Task: estimate the DFT-LDA result for the (110) surface of rock-salt TiN (Fm-3m) (8.9 Å film).
Answer: density of states within about 0.2 eV of the Fermi level 0.384 states/eV per atom

Task: estimate the DFT (PBEsol) result for the (11-20) surface of CoCu (P-6m2) (7.4 Å film).
Answer: density of states within about 0.2 eV of the Fermi level 1.145 states/eV per atom and largest spin moment on one atom 1.847 μB

Task: estimate the DFT (PBE) result for Zr2N (P42/mnm).
Answer: density of states within about 0.2 eV of the Fermi level 0.527 states/eV per atom

Task: estimate the DFT (PBEsol) result for Pb2Rh(101) surface (I4/mcm) (film 4.5 angstroms in thickness).
Answer: density of states within about 0.2 eV of the Fermi level 0.843 states/eV per atom

Q: What does r2SCAN meta-GGA give for AlCoW(0001) surface (P3112) (film 10.7 angstroms in thickness)?
A: The density of states within about 0.2 eV of the Fermi level is 0.571 states/eV per atom.

Q: What does DFT-LDA give for GaInAsSb (R3m)?
A: The density of states within about 0.2 eV of the Fermi level is 0.119 states/eV per atom.

Task: estimate the r2SCAN meta-GGA result for gamma-AlTi(110) surface (P4/mmm) (film 6.0 angstroms in thickness).
Answer: density of states within about 0.2 eV of the Fermi level 1.148 states/eV per atom

Q: What does DFT (PBE) give for PtPdGeSi (Pmc21)?
A: The density of states within about 0.2 eV of the Fermi level is 0.282 states/eV per atom.

Q: What does WC give for NiRuHf2(110) surface (P4/mmm) (film 4.5 angstroms in thickness)?
A: The density of states within about 0.2 eV of the Fermi level is 0.594 states/eV per atom.

Task: estimate the WC result for a thin film exposing the (110) face of Al2RhRu (thickness ≈ 10 Å, Si substituted for the outermost Al).
Answer: density of states within about 0.2 eV of the Fermi level 0.451 states/eV per atom

Q: What does DFT (PBEsol) give for Cu2SrGe2(100) surface (I4/mmm) (film 6.3 angstroms in thickness) (remark: doubtful)?
A: The density of states within about 0.2 eV of the Fermi level is 0.528 states/eV per atom.

Q: What does DFT-LDA give for ε-SnCu3(100) surface (Pmmn) (film 4.2 angstroms in thickness)?
A: The density of states within about 0.2 eV of the Fermi level is 0.498 states/eV per atom.

Q: What does PW91 give for Ni2Pt2Co(010) surface (Imm2) (film 7.2 angstroms in thickness)?
A: The density of states within about 0.2 eV of the Fermi level is 1.424 states/eV per atom, the spin polarisation near the Fermi level is -59.91 % and the largest spin moment on one atom is 1.930 μB.

Q: What does DFT (PBE) give for a thin film exposing the (001) face of MnP (ca. 9 Å thick)?
A: The density of states within about 0.2 eV of the Fermi level is 0.610 states/eV per atom, the spin polarisation near the Fermi level is -38.41 % and the largest spin moment on one atom is 2.320 μB.

Task: estimate the BLYP result for IrLaSi3(100) surface (I4mm) (film 8.5 angstroms in thickness).
Answer: density of states within about 0.2 eV of the Fermi level 0.478 states/eV per atom

Task: estimate the DFT (PBEsol) result for PtTe(10-11) surface (R-3m) (film 13.5 angstroms in thickness) (remark: doubtful).
Answer: density of states within about 0.2 eV of the Fermi level 0.525 states/eV per atom